{"compound": "perovskite MnCaO3", "space_group": "#62", "system": "N replacing O (N_{O}) (5-fold site), N doping level: 8.33%", "method": "optB88-vdW", "remark": "not the ground state", "net μ_spin per cell [μ_B]": 11, "maximum spin magnetic moment on a single atom [μ_B]": 2.686}
{"compound": "TiSiC2", "space_group": "#156", "system": "Bi replacing Si (Bi_{Si}) (site 1 of 3), Bi doping level: 16.7%", "method": "revPBE", "remark": "doubtful: the moment doesn't fit the electron count, so bands are partly filled on this k-mesh", "net μ_spin per cell [μ_B]": 0.757, "maximum spin magnetic moment on a single atom [μ_B]": 0.241}
{"compound": "In2GaAlO6 (indium gallium aluminum oxide)", "space_group": "#146", "system": "neutral vacancy on the In sublattice (V_{In}) (site 1 of 2), supercell of 40 atoms", "method": "DFT (PBEsol)", "net μ_spin per cell [μ_B]": 2.999, "maximum spin magnetic moment on a single atom [μ_B]": 0.352}
{"compound": "CoZnSiO4", "space_group": "Imma", "system": "neutral Co-on-Si antisite, 28-atom cell", "method": "DFT (PBEsol)", "remark": "doubtful", "net μ_spin per cell [μ_B]": 0.001, "maximum spin magnetic moment on a single atom [μ_B]": 2.544}